DFT results

Calculations on the second transition state in the aqueous cleavage of the Ge-Ge bond of GeH-Ge at a corner of a ten-atom cage cut from germanium and capped with H, as on a (111) face (a cluster model of germanium) by HF2⁻ (3 further explicit waters, etchant at 1 mol/L, direct path with no adduct; at this point: H transfer) with ωB97M-V/SMD//B3LYP-D4 yield a Wiberg bond order between the central Ge and the leaving Ge of 0.05, an IAO charge on the central Ge atom of 0.56 e and an IAO atomic charge on the departing Ge atom of -0.08 e.